gas-phase dissociative electron attachment e⁻ + Sn(iPr)(NMe2) → Sn(NMe2)⁻ + iPr | CCSD(T)//ωB97X-D3(BJ) (remark: not checked against measurements) | reaction threshold energy from thermochemistry at 0 K: 1.48 eV
non-crystalline In<sub>2</sub>O<sub>3</sub>, O atom (bonded to 4 In; 3.82 Å from the defect) at interstitial H (charge -1; as a hydroxyl; nearest metals In at 2.6 Å, In at 2.7 Å, In at 2.7 Å, In at 2.9 Å and In at 3.5 Å) | LAK on r²SCAN geometries (remark: such values missed their lab check; a learned potential made the glass; it may ionize in a larger cell; metals trap two of the electrons, and in HSE06 such forms are almost never as stable as charge +1; includes a lasting rearrangement of the glass) | ¹⁷O quadrupolar coupling constant C_Q: 2.31 MHz
amorphous InGaZnO_x (In/Ga/Zn molar ratio 10/1/1), In atom (neighbours O at 2.10, 2.17, 2.18, 2.20, 2.33 and 2.49 Å; nearest metal Zn at 3.01 Å; 2.93 Å from the defect) at interstitial H (charge +1; as a hydroxyl; nearest metals Zn at 2.5 Å, In at 2.8 Å, In at 2.9 Å, In at 3.0 Å and In at 3.0 Å) | r2SCAN (remark: not checked against measurements; a learned potential made the glass; the structure isn't a minimum in HSE06; includes a lasting rearrangement of the glass; without the cell's charged background, about 0.2 eV higher per unit of positive charge; with the core hole its sign may differ) | In 1s binding energy shift without final-state effects, relative to the In average in the defect-free film: 0.49 eV | initial-state indium 1s core-electron binding energy minus that of the same atom without the defect: -0.33 eV
Co/Si-terminated CoSi<sub>2</sub>(110) with one Si atom in the outermost plane replaced by H, H at the vacancy edge, cost of creating the vacancy included | rev-vdW-DF2 (remark: this method missed its lab check on pure metals; metastable, as the impurity lies lower away from the site) | substitutional energy of H in place of Si (H from ½ H<sub>2</sub> gas, Si to bulk Si): 1.23 eV | ΔE<sub>seg</sub> (this site minus the equivalent site at 3.8 Å depth): -0.80 eV
initially bare MgO(100), after replacing 5.7 O per nm² by 2 Cl each, reaction O(surface) + 2 HCl(g) → 2 Cl(surface) + H2O(g), 1.41 nm² cell | rev-vdW-DF2//r²SCAN+rVV10 (remark: not checked against measurements; a rebuilt layer, which a real surface needn't reach) | mean reaction energy between 2.8 nm⁻² and this coverage: -0.97 eV
fluorinated (-111) surface of monoclinic HfO<sub>2</sub> with 18.3 F atoms per nm², surface Hf atom (bonded to 3 O and 3 F, and to Cl of the adsorbate; 2.1 Å below the adsorbate-free surface's top heavy atom) beside intact adsorbed TiCl4, adsorbate coverage of 0.76 per nm² | r²SCAN ΔSCF on r²SCAN+rVV10 geometries (remark: its lab check passed, but had no case like this; the surface is metastable, as it has a lower form; partly dissociated, with a bond stretched by over 18%; its calibration, in a metal, may not carry over; a bond of the surface opens; less sure for a transition metal in a compound) | Hf 4f7/2 binding energy (referenced to the vacuum level of the adsorbate-free surface, calibrated to one measured line): 24.59 eV
Ta(NtBu)(NEt2)3 adsorbed on Si(110), with one H on each top Si atom, coverage 0.60 per nm², intact | ωB97M-V//r²SCAN+rVV10 (remark: not checked against measurements) | electronic adsorption energy ΔE<sub>ads</sub>, exothermic negative: -0.99 eV
a-In-Ga-O (cation ratio In:Ga = 1:1), O atom (bonded to 1 In and 2 Ga at 1.82 to 2.15 Å), sample 5, generated by quenching, no defect introduced | r2SCAN (remark: such values missed their lab check; a learned potential made the glass) | ¹⁷O quadrupolar coupling constant C_Q: 5.15 MHz | quadrupolar asymmetry parameter η<sub>Q</sub>: 0.61
amorphous InGaZnO<sub>4</sub> with 6.9 OH/nm², band of the Ga-O stretch of OH bonded to Ga (one mode per cell) at the reacting site after the step O-SiH2(NEt2)* + H2O → O-SiH2(OH)* + HNEt2 (earlier: SiH2(NEt2)2 binds at O-H and loses NEt2 as HNEt2), slab model with a cell area of 1.2 nm² | PBEsol (remark: not checked against measurements; one small patch, and a learned potential made the glass; the product may have lower forms) | per-cell infrared absorption intensity for light polarized normal to the surface: 11 km/mol
ZrO<sub>2</sub>(-111) (monoclinic, clean surface), recoil ejection of Zr from the surface, Zr atom 0.90 Å below the topmost atom, with 6 Zr-O bonds to the surface, recoil along the outward surface normal, 1.33 nm² cell, 0 K | r2SCAN (remark: not checked against measurements; the free atom's calculated spin isn't the real one's) | energy cost of removing a neutral zirconium atom with all atomic positions fixed: 23.54 eV
aluminum nitride, pair made of gallium substituting for aluminum and zinc substituting for aluminum (Ga<sub>Al</sub>–Zn<sub>Al</sub>), charge 0, spin 1/2, about Cs symmetry, nucleus: Al with 4 N at 1.87 to 1.90 Å, 1.9 Å from the atom with the most spin | PBEsol on HSE06 geometries | e²qQ/h of ²⁷Al: 4.17 MHz | Voronoi atomic spin population ρ: -0.001 electrons
bare (111)-oriented aluminum surface, ordered monolayer of the alkyne C14H26 (R-C≡CH → RCC* + ½ H2, R = dodecyl), 4.84 molecules/nm², 1 per cell | r²SCAN+rVV10 on rev-vdW-DF2 geometries (remark: not checked against measurements) | substrate work function before coating: 4.21 eV
Q³ α-cristobalite SiO<sub>2</sub>(101) surface (4.9 SiOH nm⁻²), band of the O-H stretch of weakly hydrogen-bonded OH bonded to Si (3 modes per cell) at the reacting site after the step O-MoCl4* + BEt3 → O-MoEtCl3* + BEt2Cl (earlier: MoCl5 binds at O-H and loses Cl as HCl), slab model with a cell area of 1.6 nm² | rev-vdW-DF2 (remark: not checked against measurements; the product may have lower forms) | per-cell infrared absorption intensity for light polarized normal to the surface: 200 km/mol
perovskite BaTiO3 with 6 Pb for Ba in 8 formula units, one quasi-random cell, stress-free, space group P4mm, pseudocubic axes a ≤ b ≤ c | r²SCAN+rVV10 (remark: not checked against measurements) | a: 3.907 Å | unit cell parameter b: 3.907 Å | length of lattice vector c: 4.147 Å | V<sub>cell</sub>/Z: 63.28 Å^3 | average bond angle at anions shared by neighboring octahedra: 168.7 deg
bare (110)-oriented molybdenum surface, ordered monolayer of the carboxylic acid C12H25NO2 (R-COOH → RCOO* + ½ H2, R = 11-aminoundecyl), 3.58 molecules/nm², 1 per cell | rev-vdW-DF2 (remark: this kind of calculation missed its lab check; a carboxylate has bent over, and binds through its carbon too) | film thickness from the topmost atom of the uncoated substrate to the topmost atom of the monolayer, ignoring hydrogen: 11.3 Å
gas-phase dissociative electron attachment e⁻ + Ti(OMe)4(NHMe2) → Ti(OMe)4⁻ + HNMe2 | B2GP-PLYP-D3(BJ)//ωB97X-D3(BJ) (remark: not checked against measurements) | reaction threshold energy from thermochemistry at 0 K: 0.48 eV
Al3 In1 P4 (space group No. 215), rhodium substituting for aluminum (Rh<sub>Al</sub>), ordered alloy | r2SCAN (remark: this charge state isn't settled) | d<sub>min</sub>(Rh–P), q = 0: 2.32 Å | off-center displacement of Rh (charge state 0): 0.08 Å | d<sub>min</sub>(Rh–P), q = -1: 2.31 Å | off-center displacement of Rh (charge state -1): 0.18 Å | d<sub>min</sub>(Rh–P), q = -2: 2.34 Å | off-center displacement of Rh (charge state -2): 0.07 Å
cubic yttrium oxide, pair made of nitrogen substituting for oxygen and a vacant yttrium site (N<sub>O</sub>–Va<sub>Y</sub>), charge 0, spin 1, on the Y site with 6 O at a mean 2.28 Å, about C1 symmetry, nucleus: Y with 6 O at 2.18 to 2.63 Å, 3.42 Å from the atom with the most spin, mean of 2 alike | HSE06 | Voronoi atomic spin population ρ: 0.008 electrons | s-orbital spin population in the atom's PAW sphere: 0.001 electrons | N<sub>p</sub>↑ − N<sub>p</sub>↓ in the atom's PAW sphere: 0.005 electrons | d-orbital spin population in the atom's PAW sphere: 0.005 electrons | N<sub>f</sub>↑ − N<sub>f</sub>↓ in the atom's PAW sphere: 0.001 electrons
amorphous InGaZnO_x (In/Ga/Zn molar ratio 1/1/4), O atom (bonded to 2 In and 2 Zn; 2.50 Å from the defect) at an O vacancy (charge 0; the missing O was bonded to 2 In and 2 Zn; nearest metals In at 1.5 Å, Zn at 1.8 Å, Zn at 2.2 Å, Ga at 3.0 Å and In at 3.1 Å) | r2SCAN (remark: not checked against measurements; a learned potential made the glass; with the core hole its sign may differ) | O 1s binding energy shift without final-state effects, relative to the O average in the defect-free film: -0.49 eV | initial-state oxygen 1s core-electron binding energy minus that of the same atom without the defect: 0.16 eV
Al4Sb3As (space group P-43m), interstitial B, an ordered alloy | HSE06 (remark: a lower state may be missing; spin-orbit coupling matters here, and is left out; a charge may not be stable; this method missed its lab check) | trap level E<sub>t</sub> − E<sub>v</sub> (+1/0): 1.00 eV | trap depth E<sub>c</sub> − E<sub>t</sub> (+1/0): 0.42 eV | trap level E<sub>t</sub> − E<sub>v</sub> (0/−1): 1.01 eV | trap depth E<sub>c</sub> − E<sub>t</sub> (0/−1): 0.41 eV
amorphous InGaZnO_x (In/Ga/Zn molar ratio 1/4/1), O atom (bonded to 2 Ga and 2 Zn; 3.64 Å from the defect) at an O vacancy (charge +2; the missing O was bonded to 1 In and 3 Ga; nearest metals Ga at 2.1 Å, Ga at 2.2 Å, Ga at 2.3 Å, In at 2.5 Å and Ga at 3.1 Å) | LAK on r²SCAN geometries (remark: such values missed their lab check; a learned potential made the glass; includes a lasting rearrangement of the glass) | ¹⁷O quadrupolar coupling constant C_Q: -2.42 MHz
C (space group Fd-3m), Al on C's site, charge +1, 2 unpaired electrons | PBEsol (partly with r²SCAN force constants) + T-matrix (remark: not checked against measurements; leaves out scattering by the defect's spin or reorientation; rough, as its spin state depends on the k-points) | f<sub>res</sub>,min from the phonon scattering phase shifts, sharp or broad resonance: 10 THz
(10-10)-oriented LaCl<sub>3</sub> surface, reaction LaH2* + Cl* → La vacancy + LaH2Cl(g) at a top La atom (originally bonded to 8 Cl), in-plane supercell area: 1.96 nm2 | HSE06-D3(BJ)//r²SCAN+rVV10 (remark: not checked against measurements) | desorption energy (E<sub>des</sub>) of the etch product: 5.37 eV
N3 Nb4 (space group No. 139), vacancy-mediated gallium diffusion, on the Nb sublattice, in a pair with one Nb vacancy | PBEsol on r²SCAN geometries (remark: not checked against measurements) | solute–vacancy binding energy (positive = attractive): 0.41 eV
a-In-Ga-O (cation ratio In:Ga = 1:2), O atom (of a hydroxyl; neighbours Ga at 1.86 Å (which has 5 O), In at 2.28 Å (5 O); H at 0.973 Å; 0.97 Å from the defect) at interstitial H (charge +1; as a hydroxyl; nearest metals Ga at 2.5 Å, In at 2.9 Å, In at 2.9 Å, Ga at 3.0 Å and Ga at 3.2 Å) | r2SCAN (remark: not checked against measurements; a learned potential made the glass; the structure isn't a minimum in HSE06; without the cell's charged background, about 0.2 eV higher per unit of positive charge; with the core hole its sign may differ) | O 1s binding energy shift without final-state effects, relative to the O average in the defect-free film: 0.80 eV | initial-state oxygen 1s core-electron binding energy minus that of the same atom without the defect: 0.82 eV
diffusion of the interstitial H along the (101) twin boundary in MnP-type NiSi | RPBE (remark: not checked against measurements; some host atoms leave their sites in the lowest form) | energy of the defect at the boundary minus that of the same defect in bulk NiSi: -0.68 eV
amorphous InGaZnO_x (In/Ga/Zn molar ratio 2/1/1), Zn atom (with a share of the trapped electrons; neighbours O at 1.93, 1.94 and 2.04 Å; nearest metal Zn at 2.83 Å; 1.55 Å from the defect) at an O vacancy (charge 0; the missing O was bonded to 3 In and 1 Zn; nearest metals Zn at 1.5 Å, In at 2.1 Å, In at 2.1 Å, In at 2.6 Å and In at 3.5 Å) | r2SCAN (remark: such values missed their lab check; a learned potential made the glass; it may ionize in a larger cell) | ⁶⁷Zn quadrupole coupling C_Q (eQV_zz/h): -17.1 MHz | quadrupolar asymmetry parameter η<sub>Q</sub>: 0.71
amorphous InGaZnO_x (In/Ga/Zn molar ratio 1/3/2), O atom (of those within 4 Å) whose 1s level changes most at an O vacancy (charge 0) | r²SCAN ΔSCF (remark: not checked against measurements; a learned potential made the glass; some sites include a lasting rearrangement of the glass) | ΔE<sub>B</sub>(O 1s) relative to the O average in the defect-free film (mean of the 4 sites coordinated to 1 In, 2 Ga and 1 Zn): 0.45 eV | ΔE<sub>B</sub>(O 1s) relative to the O average in the defect-free film (mean of the 3 sites coordinated to 1 In, 1 Ga and 1 Zn): -0.26 eV
single interstitial Ti atom in a-Al<sub>3</sub>O<sub>3</sub>N, q = +2, E<sub>F</sub> = E<sub>g</sub>/2 above the VBM, average of the lowest-energy sites of all cells | PBEsol on r²SCAN geometries (remark: not checked against measurements; a learned potential made the glass; an electronic state is unsure) | E<sub>sol</sub> vs. bulk Ti: 0.00 eV | solution energy with a gas-phase Ti atom as reference: -5.82 eV
bare alpha-Al<sub>2</sub>O<sub>3</sub>(0001), etch step SF6(g) → 3 F (each on 1 Al) + SF3 (near the surface, with no covalent bond to it), where the SF3 is held as a cation (SF6 breaking its S-F bond), in-plane supercell area: 1.37 nm2 | r²SCAN+rVV10 (remark: the saddle may be that of another motion) | fluorine-sulfur distance in the transition-state geometry, for the bond that breaks: 2.43 Å | lower bound for the TS imaginary mode (magnitude): 27 cm^-1
amorphous In-Zn oxide (In:Zn = 2:1), In atom (bonded to 5 O; 2.48 Å from the defect) at an O vacancy (charge +2; the missing O was bonded to 3 In and 1 Zn; nearest metals In at 2.3 Å, In at 2.5 Å, In at 2.6 Å, In at 2.8 Å and Zn at 2.9 Å) | LAK on r²SCAN geometries (remark: such values missed their lab check, which had only other elements; a learned potential made the glass; includes a lasting rearrangement of the glass) | ¹¹⁵In C_Q: -186 MHz
MoCl5 adsorbed on Si-terminated Mo3Si(110) precovered with 17.7 Mo per nm², 1.35 nm² cell | optB88-vdW//rev-vdW-DF2 (remark: the same calculation in rev-vdW-DF2 missed its lab check on clean surfaces; an adsorbed state may be short-lived; it may split as it lands) | adsorbate binding energy (negative = attractive): -7.98 eV